Calculated properties

an O-vacancy defect near the Al₂O₃–In₀.₅Ga₀.₅As(001) (cation-terminated) interface (5.8 Å into the amorphous Al2O3 from interface 1, the upper cation-terminated (001) face of In0.5Ga0.5As against Al2O3, total charge 0, reaction: the O vacancy + H2 → 2 H on its cations) was studied in HSE (remark: one path at one site in one model; not checked against measurements), where its EIS relative to neutral site + H₂(g) equals 0.97 eV, its TS energy referenced to the separated reactants, neutral site and gas-phase H₂ equals 1.07 eV and its final-state energy relative to the isolated neutral site and gas-phase H₂ equals -0.90 eV.

Within RPBE//rev-vdW-DF2, the reaction Al(iPr-amd)(C2H5)* → Al(iPr-amd)* + C2H5* on Al/Cu-terminated θ-CuAl2(101) (iPr-amd: N,N'-diisopropylacetamidinate) is found to have a forward activation barrier from the adsorbed reactant of 0.43 eV.

one adsorbed Co atom on the bare (110) surface of InP was studied in r2SCAN+rVV10, where its nearest-neighbour distance to P at the saddle point for the most facile hop equals 2.31 Å, its adatom height at the transition state of the easiest hop, relative to the clean surface's outermost atom equals -0.43 Å, its net atomic charge from Bader analysis at the saddle of the easiest hop equals 0.32 e and its absolute value of the Hirshfeld-projected spin moment on the adatom, easiest-hop TS equals 1.64 μB.

Within rev-vdW-DF2, Ir(Me-amd)(CO)2 adsorbed on Ir(111) precovered with 6.2 CN per nm² (1.61 nm² cell, Me-amd: N,N'-dimethylacetamidinate) (remark: the layer rearranges into a higher form than its reference, and a lower one may exist; the search may have missed a lower arrangement of the layer) is found to have a total net Bader charge summed over the adsorbate atoms of 1.40 e, a work function shift upon adsorption of -1.62 eV and a highest adsorbate normal-mode frequency (harmonic approximation) of 3059 cm⁻¹.

Within r2SCAN ΔSCF on r2SCAN+rVV10 geometries, a C atom (in C4H10N; bonded to 3 H and C; C-C 1.52 Å) of reacted Hf(NEt2)4 (split into C12H30HfN3 (on O) and C4H10N (on Mo)) on Mo(110), with half a layer of O in threefold hollows (2×1) (coverage 0.55 per nm²) (remark: its lab check passed, but had no case like this; other products may be lower) is found to have a C 1s core-level binding energy (CLBE, Fermi-level reference, aligned to one measured peak) of 284.58 eV.

Within r2SCAN+rVV10, B adatom on a freestanding 2H-MoTe₂ monolayer (remark: the same atoms are lower as another defect; such values missed their lab check) is found to have a trap level Et − Ev (0/+1) of 0.58 eV, a trap depth Ec − Et (0/+1) of 0.59 eV, a (+1/0) charge transition level relative to the vacuum level of -4.50 eV, a trap level Et − Ev (-1/0) of 1.23 eV, a trap depth Ec − Et (-1/0) of -0.06 eV and a (0/-1) charge transition level relative to the vacuum level of -3.84 eV.

aqueous-phase scission of the molybdenum–oxygen bond in MoO₂(OH)-OMoO₂OH (a molecular model for MoO₃) by the OH⁻ ion (no further explicit waters, etchant at 1 mol/L, hydrolysis) was studied in r2SCAN-D4/SMD//B3LYP-D4 (remark: this method missed its lab check; includes the metal's uptake of water; the metal may hold too few waters; with so few waters the separated reactants lie too high, so the etchant seems too reactive; forms with a further bridge, which can be much lower, were left out), where its Gibbs free energy of the reactant complex relative to the separated reactants at 25 °C equals -155.1 kJ mol⁻¹, its Gibbs free energy of activation for Mo–O bond cleavage at 25 °C relative to the separated reactants equals -133.3 kJ mol⁻¹ and its free energy of the product complex with respect to the isolated reactants at 25 °C equals -137.4 kJ mol⁻¹.

Within binary-encounter-Bethe (BEB) theory on G0W0 levels//ωB97X-D3(BJ), gaseous InH(NMe2)2 (name: bis(dimethylamido)hydridoindium) (remark: not checked against measurements) is found to have a peak position of the electron-impact ionization cross section of 74 eV.

SiH2Cl adsorbed on Si-terminated CoSi2(111) precovered with 2.7 Me-amd per nm² (1.49 nm² cell, Me-amd: N,N'-dimethylacetamidinate) was studied in RPBE//rev-vdW-DF2 (remark: the same calculation in rev-vdW-DF2 missed its lab check on clean surfaces; the layer has a lower arrangement that the search missed; the clean surface's cell may differ in width), where its adsorption energy difference from the bare surface (positive if weaker) equals -0.02 eV.

Within DD-RSH-CAM, Sr on Zr's site in HfZrO4 (space group P-1) (an ordered alloy) (remark: this charge state isn't settled) is found to have a shortest Sr–O separation, defect charge +2 of 2.25 Å and an off-center displacement of Sr (charge state +2) of 0.13 Å.

an Ru atom inserted into amorphous La₂O₃ (mean over cells' lowest sites) was studied in r2SCAN+rVV10 on r2SCAN geometries (remark: not checked against measurements; a learned potential made the glass; charge or spin leaves the guest in some cells), where its trap level Et − Ev (0/+1) equals 2.66 eV.

Within r²SCAN, Au at the Ga position in β-gallium oxide (space group C2/m) (on the Ga site with 6 O neighbours at a mean 2.00 Å, net spin 0 μB at charge 0 and 1 μB at charge -1) (remark: this method missed its lab check) is found to have a trap level Et − Ev (-1/0) of 2.42 eV and a trap depth Ec − Et (-1/0) of 0.60 eV.

Zn at the B position in c-boron nitride (charge 0, spin 1/2, about C3v symmetry, nucleus: N with 3 B at 1.53 Å and 1 Zn at 1.86 Å, with the most spin) was studied in HSE, where its isotropic ¹⁴N hfcc equals 17.6 MHz, its dipolar hyperfine coupling T of ¹⁴N (A∥ = A_iso + 2T) equals 23.0 MHz, its ¹⁴N quadrupole coupling constant e²qQ/h equals 2.07 MHz, its electric field gradient asymmetry parameter equals 0.00, its atomic spin population (Voronoi partitioning) equals 0.397 electrons and its Ns↑ − Ns↓ in the atom's PAW sphere equals 0.012 electrons.

Within PBEsol on r2SCAN geometries, Pt on Ni's site in amorphous Ni50Ta50 (mean over sites) (remark: not checked against measurements; a learned potential made the glass; only 2 sites gave a value) is found to have a substitution energy relative to bulk Pt and bulk Ni of -0.53 eV.

An In atom (bonded to 5 O; to 6 O without the defect; 2.61 Å from the defect) at interstitial H (charge -1; as a hydroxyl; nearest metals In at 2.5 Å, Zn at 2.5 Å, In at 2.6 Å, In at 2.7 Å and In at 3.0 Å) in indium zinc oxide (amorphous, 2 In per 1 Zn) was studied in LAK on r2SCAN geometries (remark: such values missed their lab check, which had only other elements; a learned potential made the glass; it may ionize in a larger cell; metals trap two of the electrons, and in HSE06 such forms are almost never as stable as charge +1), where its ¹¹⁵In NQCC (C_Q) equals 250 MHz.

the oxygen vacancy with an added hydrogen atom near the interface of amorphous Al₂O₃ deposited on β-Ga₂O₃(2̄01) (3.1 Å into the amorphous Al2O3 from interface 1) was studied in r²SCAN (remark: one site in one model; a lower structure may be missing; the passivant doesn't stay bonded at the defect; includes a wider rearrangement of the stack; its depth differs with its charge; not checked against measurements), where its binding energy (positive if bound) relative to a free H atom (Fermi level at the VBM of β-Ga2O3) equals 4.47 eV and its binding energy (positive if bound) relative to a free H atom (Fermi level at mid-gap of β-Ga2O3) equals 2.96 eV.

Within HSE, Mg on Zr's site next to N on O's site in monoclinic ZrO2 (space group P21/c) (charge +2, spin 1/2, on the O site with 3 Zr at a mean 2.09 Å, about C1 symmetry, nucleus: O with 1 N at 1.36 Å and 2 Zr at 2.17 to 2.28 Å, 1.36 Å from the atom with the most spin) is found to have an isotropic ¹⁷O hyperfine constant A_iso of -11.1 MHz, a uniaxial hyperfine constant b of the oxygen-17 nucleus (A∥ = a + 2b) of -22.7 MHz, a CQ(¹⁷O) of -11.8 MHz, an electric field gradient asymmetry parameter of 0.53, an atomic spin population (Voronoi partitioning) of 0.124 electrons and a Ns↑ − Ns↓ in the atom's PAW sphere of 0.002 electrons.

missing O atom with 2 F atoms added, near the boundary of monoclinic HfO₂(001) on amorphous SiO₂ (0.6 Å into the amorphous SiO2 from interface 1) was studied in HSE (remark: one site in one model; this method missed its lab check), where its isotropic 177Hf hyperfine parameter at the most spin-polarized atom in charge state -1 equals -46.9 MHz.

The etch step *GeCl + HCl(g) → *GeCl-Cl + H (on 1 O) (HCl splitting its H-Cl bond; once the site has reacted with 1 HCl) on pristine (110) facet of rutile-phase GeO₂ (1.07 nm² cell) was studied in rev-vdW-DF2//r2SCAN+rVV10 (remark: not checked against measurements; other bonds change too; sensitive to the slab's thickness), where its energy of reaction (infinitely separated reactants to product) equals -1.27 eV.

Within HSE06 ΔSCF on r2SCAN geometries, Ti on Al's site in zinc-blende AlAs (space group F-43m) (charge +1, atom: Al with 4 As at 2.45 to 2.50 Å, 4.0 Å from the defect) (remark: such values missed their lab check, which had only other elements; one k-point can split like atoms by about 0.3 eV) is found to have an Al 2p core-level binding energy shift from the defect-free crystal of 0.36 eV.

The reaction La-O + CH3OH → La-OCH3 + H-O of one molecule with one La-O bond in La₂Si₂O₇ with an amorphous structure (at one 2.74 Å bond picked as typical, with the attacked La bonded to 7 O, and the leaving O to 4 La at angles of 94°, 105° and 133° to the bond) was studied in PBE0-D3(BJ) on r2SCAN+rVV10 geometries (remark: barely checked against measurements; a learned potential made the glass; other bonds change too; probably about 0.2 eV too low, to judge by coupled cluster on molecules; the search is unsure in glasses with a metal), where its barrier height ΔE‡ relative to the infinitely separated molecule and glass equals 1.51 eV and its ETS − E(lowest state of the molecule beside the bond) equals 0.13 eV.

Within r2SCAN on r2SCAN+rVV10 geometries, reacted PCl3 (split into P (on Co) and 3 × Cl (on Co)) on bare Co(0001) surface (coverage 1.19 per nm²) (remark: other products may be lower) is found to have a work function after adsorption of 5.23 eV.

hafnium nitride (space group Fm3̄m) (in shear on (111) along [11-2], other stresses relaxed) was studied in r²SCAN (remark: this method missed its lab check; in r2SCAN an instability sets in before the peak), where its ideal shear strength (first maximum of the true stress) equals 42.7 GPa and its ratio of ideal shear strength to shear modulus equals 0.214.

Within RPBE//r2SCAN+rVV10, the reaction O-H* + O-Ti(OiPr)3* → (O)2Ti(OiPr)2* + iPrOH (later ligand exchange; following O-H* + Ti(OiPr)4 → O-Ti(OiPr)3* + iPrOH; the grafted Ti is bonded to two O and one OH of the surface) on hydroxylated m-HfO₂(001) with 7.6 bridging OH per nm² (1.06 nm² cell) (remark: r2SCAN+rVV10 missed its lab check on barriers; the path ends above the lowest product, and the step's own rise may be far lower) is found to have an overall kinetic barrier (largest E_later − E_earlier over all pairs of states, counting desorption) of 0.93 eV.

Within BEEF-vdW on rev-vdW-DF2 geometries, an ordered monolayer of the thiol C11H24OS (R-SH → RS* + ½ H2, R = 11-hydroxyundecyl) on clean platinum (111) surface (4.28 molecules per nm², 2 per cell) (remark: this kind of calculation missed its lab check; such changes were mostly too negative) is found to have a change in work function after coating (Δφ) of -2.06 eV.

Within ωB97M-V/C-PCM//B3LYP-D4, the aqueous cleavage of the Si-O bond of Si(OSiH3)3-OH (a cluster model of SiO2) by OH⁻ with N(CH3)4⁺ (3 further explicit waters, etchant at 1 mol/L, its parts already together, associative path) (remark: this method missed its lab check) is found to have a Gibbs free energy of the reactant complex relative to the separated reactants at 25 °C of -30.3 kJ mol⁻¹, a Gibbs energy of activation for TS1 measured from the separated reactants (Si-O formation and H transfer, 25 °C) of 36.9 kJ mol⁻¹, a free energy ΔG of the reaction intermediate referenced to infinitely separated reactants (adduct, 25 °C) of -18.2 kJ mol⁻¹, a Gibbs free energy of TS2 (Si–O bond cleavage with H transfer) relative to the separated reactants at 25 °C of 35.3 kJ mol⁻¹ and a free energy of the product complex with respect to the isolated reactants at 25 °C of -31.0 kJ mol⁻¹.

an O vacancy with added H near the interface of SiO₂ on the polar faces of GaN (2.5 Å into the amorphous SiO2 from interface 1, the Ga face, (0001), of GaN against SiO2) was studied in HSE (remark: one site in one model; the passivant doesn't stay bonded at the defect; the defect moves or rebonds away from this site), where its net spin magnetic moment in charge state +3 equals 0.00 μB, its minimum bond length at the H atom (H–O bond), charge state +3 equals 0.978 Å and its IAO atomic charge of H for the defect in charge state +3 equals 0.42 e.

An O atom (bonded to 3 Ga and 1 Zn; 3.43 Å from the defect) at interstitial H (charge +1; as a hydroxyl; nearest metals Ga at 2.4 Å, Ga at 2.4 Å, Zn at 2.5 Å, Zn at 2.6 Å and Zn at 2.9 Å) in gallium zinc oxide (amorphous, 1 Ga per 1 Zn) was studied in LAK on r2SCAN geometries (remark: such values missed their lab check; a learned potential made the glass; the sign means little, as η is near 1), where its ¹⁷O C_Q equals 2.97 MHz.

Within PBE0-D3(BJ)/SMD//B3LYP-D4, NH₃-facilitated water attack on cluster-modeled SiCN (Si(CH₂SiH₃)(OH)₂-NHSiH₃) with Si-N bond rupture in an aqueous medium (3 further explicit waters, etchant at 1 mol/L, associative path) (remark: this method missed its lab check; in ωB97M-V/SMD it lies below a neighboring minimum, so is no barrier from that side) is found to have a Gibbs free energy change from the isolated reactants to transition state 3 (silicon–nitrogen bond scission) at 25 °C of 37.5 kJ mol⁻¹.

Within LAK with a full core hole on r2SCAN geometries, an O atom (neighbours Zn at 1.98 Å (which has 4 O), Zn at 2.10 Å (4 O), In at 2.11 Å (5 O), In at 2.15 Å (5 O)) in amorphous In-Zn oxide (In:Zn = 1:2) (defect-free, quenched sample 6, 1 eV broadening, energy scale calibrated to ZnO's measured peak) (remark: such values missed their lab check; a learned potential made the glass) is found to have an O K-edge onset energy (σ = 0.25 Mb) of 531.75 eV, a centroid energy of the O K-edge absorption spectrum between 528 and 548 eV of 538.23 eV, a 1st peak energy in O K-XANES (of 2 peaks) of 534.7 eV and a position of the 2nd of 2 oxygen K-edge absorption peaks of 537.7 eV.

Within optB86b-vdW on r2SCAN geometries, Zn impurity in rhenium (space group P6₃/mmc) (remark: the same calculation in r2SCAN missed its lab check on differences between solutes) is found to have an equilibrium Ea for diffusion via vacancies, from the ground-state site of 4.91 eV.

Ni on Ti's site in rutile TiO2 (space group P42/mnm) (net spin 0 μB at charge 0 and 1 μB at charge -1) was studied in DD-r2SCAN (remark: the same atoms are lower as another defect; the spin is unsure; a lower electronic state was found; depends on the cell's size; such values missed their lab check), where its photoluminescence linewidth at 0 K for recombination of a conduction-band electron with the defect in charge state 0 equals 0.51 eV.